substitutional F at the O site in a-InGaZnO with In:Ga:Zn = 2:3:1 (at an O site with original Ga–O bonds of 1.86 and 2.06 Å and In–O bonds of 2.20 and 2.23 Å) was studied in HSE06 (remark: a learned potential made the glass; not checked against measurements; one site in one model), where its Fermi level, counted upwards from the conduction band minimum, at which the ion takes two electrons and parts into a neutral O vacancy and a distant ion (charge +1) equals 0.30 eV.

Within r²SCAN + transition-state theory with a kT/h prefactor, a Si dangling bond backed by two Si and one Ge near the SiO2/Si0.75Ge0.25(110) interface, with the Si0.75Ge0.25 strained to Si (0.8 Å into the Si0.75Ge0.25 from interface 2, total charge +1, reaction: Si-H → bare Si + H in a nearby bond) (remark: one path at one site in one model; the products have a lower arrangement; the same calculation in HSE06 missed its lab check) is found to have a log10 k_r (s⁻¹, ZPE-corrected, T = 125 °C) of 6.5 and a log10 k_r (s⁻¹, ZPE-corrected, T = 400 °C) of 9.3.

Within HISS + transition-state theory with r²SCAN prefactors, H interstitial in amorphous In-Si-O (In:Si = 5:1) (155-atom model no. 2) (remark: a learned potential made the glass; the activation energy is too high, to judge by measurements on In-Ga-Zn oxides) is found to have a base-10 logarithm of the defect diffusivity in cm²/s at 100 °C in the +1 charge state of -20.8, a base-10 logarithm of the defect diffusivity in cm²/s at 200 °C in the +1 charge state of -16.6, a base-10 logarithm of the defect diffusivity in cm²/s at 300 °C in the +1 charge state of -13.9 and a base-10 logarithm of the defect diffusivity in cm²/s at 400 °C in the +1 charge state of -12.0.

the product complex of the gas-phase ligand exchange ReCl5 + SiH(CH3)3 → ReHCl4 + SiCl(CH3)3 (triplet) was studied in ωB97X-V, where its Si–Cl separation for the bond created by the reaction equals 2.15 angstrom and its bond order (Mayer) of the Si–Cl bond formed on going from reactants to products equals 0.85.

A chromium dopant on a gallium site (Cr_Ga) in alpha-gallia [R-3c] (uncharged, 3 unpaired electrons per defect, mean over crystal directions) was studied in HSE06 (partly with r²SCAN force constants) + T-matrix and Boltzmann transport (remark: the same calculation in r2SCAN missed its lab check; leaves out scattering by the defect's spin or reorientation), where its k_L (300 K, defect conc. 1e17 cm⁻³) equals 14.7 W/mK, its phonon thermal conductivity at 300 K and a defect density of 1 × 10¹⁸ cm⁻³ equals 14.7 W/mK, its κ_ph (T = 300 K, n_def = 1 × 10¹⁹ cm⁻³) equals 14.7 W/mK, its lattice contribution to the thermal conductivity at 300 K with 1 × 10²⁰ defects per cm³ equals 14.4 W/mK and its phonon thermal conductivity at 300 K and a defect density of 1 × 10²¹ cm⁻³ equals 12.7 W/mK.

gaseous IrO2F (name: fluorodioxoiridium) was studied in binary-encounter-Bethe (BEB) theory on G0W0 levels//ωB97X-D3(BJ) (remark: not checked against measurements), where its Maxwell-averaged electron ionisation rate coefficient ⟨σv⟩ at T_e = 2 eV equals 9.1e-17 m³/s, its Maxwell-averaged electron ionisation rate coefficient ⟨σv⟩ at T_e = 3 eV equals 9.6e-16 m³/s, its Maxwell-averaged electron ionisation rate coefficient ⟨σv⟩ at T_e = 5 eV equals 7.9e-15 m³/s and its Maxwell-averaged electron ionisation rate coefficient ⟨σv⟩ at T_e = 10 eV equals 4.9e-14 m³/s.

Within r²SCAN+rVV10//rev-vdW-DF2, (CH3)3CNH2 on Rh(111) in the presence of preadsorbed acac (1.9 ligands/nm²) (1.57 nm² cell, acac: acetylacetonate) (remark: the same calculation in rev-vdW-DF2 missed its lab check on clean surfaces; the slab's lower magnetic state isn't used; the clean surface's cell may differ in width) is found to have a change in adsorption energy relative to the clean surface (positive = weaker binding) of 0.08 eV.

Within r²SCAN, an oxygen dopant on an antimony site (O_Sb) in zinc-blende gallium(III) antimonide [F-43m] (charge +1, C3v symmetry, local vibrational mode: the 3rd highest of 3, in a phonon gap) is found to have a fractional contribution of the defect's oxygen atom to the kinetic energy of the mode of 0.13, a mode KE fraction on one Ga at 2.03 Å from defect O (max. of 3 values) of 0.09, a squared amplitude of the normalized mass-weighted eigenvector on a Ga atom 2.03 Å from the defect O, 2nd largest of 3 such values of 0.09 and a squared amplitude of the normalised mass-weighted eigenvector on a Ga atom 2.03 Å from the defect O, 3rd largest of 3 such values of 0.09.

Within r²SCAN, a freestanding 1.12-nm-thick (0001)-oriented thin film of hexagonal rhenium [P63/mmc] (5 atomic layers thick, [11-20] transport at 300 K, states projected onto atom-centered spheres) is found to have a proportion of the total ballistic conductance G_bal in atomic plane 1, counting from the top of 23.8 %, a proportion of the total ballistic conductance G_bal in atomic plane 2, counting from the top of 14.9 % and a proportion of the total ballistic conductance G_bal in atomic plane 3, counting from the top of 22.5 %.

Within ωB97M-V/SMD//B3LYP-D4, the aqueous cleavage of the Si-N bond of Si(NH2)2(OH)-NH2 (a cluster model of silicon nitride) by H3PO4 with H3O⁺ (3 further explicit waters, etchant at 1 mol/L, its parts already together, associative path) (remark: this method missed its lab check) is found to have a ΔG_IM4 relative to the sum of the isolated reactants (adduct, T = 25 °C) of -141.0 kJ mol⁻¹, a Gibbs free energy of the fifth transition state (Si–N bond cleavage) relative to the separated reactants at 25 °C of -101.0 kJ mol⁻¹ and a Gibbs free energy change from the separated reactants to the product complex at 25 °C of -178.5 kJ mol⁻¹.

Within r²SCAN on HSE06 geometries, a beryllium–boron defect pair (Be_Al–B_Al) in 2H-aluminium nitride (charge 0, spin 1/2, about C1 symmetry, nucleus: N with 1 B at 1.67 Å and 3 Al at 1.93 to 1.94 Å, 2.5 Å from the atom with the most spin) (remark: in a test radical the isotropic part was over 25% off the all-electron value) is found to have an a_iso(¹⁴N) of 17.4 MHz and a ¹⁴N anisotropic hyperfine constant b (A∥ = a + 2b) of 5.14 MHz.

C on Si's site next to interstitial K in alpha-quartz SiO2 [P3221] (charge 0, spin 1/2, about C1 symmetry, nucleus: C with 3 O at 1.31 to 1.38 Å and 1 K at 3.04 Å, part of the defect and with the most spin) was studied in DD-PBE0 on HSE06 geometries, where its isotropic HFCC for ¹³C equals 501 MHz, its dipolar ¹³C hyperfine coupling constant T (A∥ = a_iso + 2T) equals 72.2 MHz and its Voronoi atomic spin population ρ equals 0.687 electrons.

an O monovacancy close to the am-SiO2/beta-Ga2O3(-201) heterointerface (distance to interface 2 = 5.8 Å, in a-SiO2, Si coordination number 2) was studied in HSE06 (remark: one site in one model), where its total spin magnetic moment (q = +1) equals 1 Bohr magnetons, its shortest Si-Si distance across the vacancy in charge state +1 equals 5.24 angstrom and its largest Hirshfeld-projected spin on any one atom, an Si atom, charge state +1 equals 0.70 Bohr magnetons.

Within optB86b-vdW on r²SCAN geometries, vacancy-mediated chromium diffusion in orthorhombic iridium monosilicide [Pnma] (Ir-substitutional, in a pair with V_Ir, axes chosen so that c > a > b) (remark: not checked against measurements) is found to have a solute–vacancy binding energy (positive = attractive) of 0.11 eV.

Within rev-vdW-DF2, the reaction Ir(cod)(Cp)* → Ir(cyclo[CCH2CH2CHCHCH2CH2CH])(Cp)* + H* on Ir(211) precovered with 7.7 NH per nm² (1.82 nm² cell, cod: 1,5-cyclooctadiene) (remark: this method missed its lab check on clean surfaces' barriers; any barrier to entering the layer is left out) is found to have a TS energy vs. gas-phase reactant of 0.00 eV.

A bismuth dopant on a niobium site (Bi_Nb) in hexagonal niobium mononitride [P-6m2] (rich limits from the elemental reference phases or the onset of spontaneous vacancy formation, neglecting secondary compound phases) was studied in optB86b-vdW on r²SCAN geometries (remark: not checked against measurements), where its Bi impurity formation energy in the Nb-rich limit, referenced to bulk Bi equals 6.59 eV and its Bi impurity formation energy in the N-rich limit, referenced to bulk Bi equals 3.92 eV.